Computed values

- amorphous In-Ga-Zn-O (In:Ga:Zn = 1:3:6), Zn atom (bonded to 3 O and 1 H; to 4 O without the defect; 1.88 Å from the defect) at an O vacancy holding one H (charge -1; as H on metal; the missing O was bonded to 1 Ga and 3 Zn; nearest metals Ga at 1.8 Å, Zn at 1.9 Å, Zn at 2.2 Å, Zn at 2.6 Å and Zn at 3.3 Å): HSE06 on r2SCAN geometries (remark: such values missed their lab check; a learned potential made the glass; metals trap two of the electrons, and in HSE06 such forms are almost never as stable as charge +1; the sign means little, as η is near 1) ⁶⁷Zn NQCC (C_Q) -23.4 MHz
- GaN:Lu (8.33 cat%), layered hexagonal structure with the layers fixed flat, epitaxially strained to the (0001) plane of the wurtzite phase at +1% biaxial strain, single Ga₄₄Lu₄N₄₈ SQS: r²SCAN (remark: not checked against measurements) unit-cell parameter a 3.261 Å, lattice parameter c 5.011 Å
- gaseous AsClBr, name: bromochloroarsenic: ωB97M-V without VV10//ωB97X-D3(BJ) (remark: not checked against measurements) static isotropic electronic polarizability α_iso 10.1 Å^3
- monoclinic HfO2(010) between Pt(111) electrodes, Hf atom (bonded to 5 O at 2.06 to 2.25 Å and 2 Pt at 2.72 to 3.27 Å; 2.5 Å into the monoclinic HfO2(010) from the electrode's outer plane) in a stack: LAK ΔSCF on r2SCAN geometries (remark: atoms' shifts narrowly missed their lab check; one small model of the interface; the oxide's binding energies are probably too high) Hf 4f binding energy relative to gas-phase HfF₄ (solid referenced to the Fermi level, gas to the vacuum level) -8.94 eV
- Nb₅Ga₁₃ intermetallic in Cmmm, r²SCAN geometry, c < a < b setting: GGA-PBEsol ballistic conductance per unit area across the (111) plane 0.286 ×10¹⁵ S/m²
- rhombohedral perovskite AlLaO₃, magnesium-on-aluminum substitution, minimum-energy configuration at every charge state: DD-r2SCAN (remark: rough, as the host's stress is far from linear; the supercell may bias an open shell's anisotropy; not checked against measurements) minimum principal component of the elastic dipole tensor, charge state +1, Fermi level at the valence band maximum (positive for expansion) 3.2 eV, intermediate principal component of the defect elastic dipole in charge state +1, Fermi energy at the valence-band maximum, positive for a defect that expands the host 12.0 eV, maximum eigenvalue of the elastic dipole tensor Pij for q = +1 and EF = E_VBM (positive = expansive) 18.1 eV
- 4H-SiC in P6₃mc, beryllium-on-carbon substitution, k-type C site, M = 2 μB (q = +2), M = 3 μB (q = +1), metastable structure at q = +2: r²SCAN (remark: it has rearranged away from the named sites; one charge is never the lowest (negative U); one vibration describes it poorly; the carrier changes its orbital on the way; such barriers missed their lab check, and real ones can be far lower) classical thermal barrier for hole capture from the 1D configuration-coordinate model, starting charge state +1 0.28 eV, Marcus barrier for hole capture in charge state +1 0.08 eV
- InGaZnO₄ with an amorphous structure, In atom (bonded to 5 O; 2.11 Å from the defect) at an O vacancy (charge +2; the missing O was bonded to 2 In and 1 Zn; nearest metals In at 2.0 Å, In at 2.1 Å, Zn at 2.8 Å, Zn at 3.5 Å and Ga at 3.6 Å): r²SCAN (remark: not checked against measurements; a learned potential made the glass; includes a lasting rearrangement of the glass; without the cell's charged background, about 0.2 eV higher per unit of positive charge; with the core hole its sign may differ) initial-state In 1s binding energy relative to the average for indium in the defect-free film -0.55 eV, initial-state In 1s core-level binding energy shift relative to the same atom in the defect-free structure 0.22 eV
- CH3C(CH2)NCCHN adsorbed on Al/Co-terminated CoAl(110): optB88-vdW//rev-vdW-DF2 (remark: the same calculation in rev-vdW-DF2 missed its lab check) E_f [CH₄(g)/NH₃(g)/H₂(g) reference] 5.12 eV
- all-amorphous HfO₂-on-InGaZnO₄ stack, O atom (bonded to 3 Hf at 2.06 to 2.24 Å; 1.9 Å into the amorphous HfO2 from the interface) in a stack: HSE (remark: one small model of the interface) O IAO charge (ground state) -0.80 e
- amorphous HfO₂ with 6.7 OH/nm², reaction O-[C5H13O2Si]* + Hf(NMe2)4 → O-Hf(NMe2)3* + [C5H13O2Si]NMe2* (Hf(NMe2)4 = tetrakis(dimethylamido)hafnium) at a full inhibitor layer of trimethoxy(propyl)silane (bound by Si(nPr)(OMe)3 + H* → SiC5H13O2* + CH4O; 2.5 per nm²), less one molecule per cell,, 1.19 nm² periodic slab model: HSE06-D3(BJ)//r2SCAN+rVV10 (remark: not checked against measurements; one patch of a glass that a learned potential made; other bonds change too) energy change of reaction from isolated reactants to adsorbed products -0.28 eV
- electron-impact fragmentation of ScCl₃(C₂H₄) gas into the anion ScCl₃⁻ and the cation C₂H₄⁺: CCSD(T)//ωB97X-D3(BJ) (remark: not checked against measurements) minimum energy thermochemically required for the reaction at 0 K 9.60 eV
- Si, substitutional gold dopant, charge 0, spin 1/2, about C1 symmetry, nucleus: Si with 4 Si at 2.35 to 2.36 Å, 5.96 Å from the atom with the most spin: PBEsol on HSE06 geometries (remark: not the lowest state that a search found; the ground state is unsure) Voronoi spin population of the atom 0.025 electrons
- (101)-oriented alpha-cristobalite SiO₂ with a silanol number of 4.9 OH/nm2 (all single silanols), reaction O-SiH(NMe2)2* + NH2 → O-SiH(NMe2)(NMeCH2)* + NH3 (hydrogen abstraction by a radical; following O-H* + SiH(NMe2)3 → O-SiH(NMe2)2* + HNMe2; the grafted Si is bonded to one O of the surface), computational cell spanning 1.63 nm^2: r2SCAN+rVV10 top of the slab's occupied states referenced to vacuum before the step -5.45 eV, vacuum-referenced LUMO level of the slab prior to the reaction -1.02 eV, change in outward dipole moment per cell from the initial surface to the transition state -0.07 e Å
- clean (111) surface of copper, reaction MeSH → CH3S* + H* (by C-H scission; MeSH = methanethiol), 0.88 nm² periodic slab model: RPBE//r2SCAN+rVV10 (remark: r2SCAN+rVV10 missed its lab check on barriers) activation barrier from the adsorbed state 1.73 eV, TS energy relative to separated reactants 1.72 eV
- trisilylamine adsorbed on TiN(111), with a full layer of NH in the places of the next N, non-dissociative adsorption, θ = 1.08 nm⁻²: r2SCAN+rVV10 (remark: not checked against measurements; an idealized termination) adsorption energy (negative if bound) -0.52 eV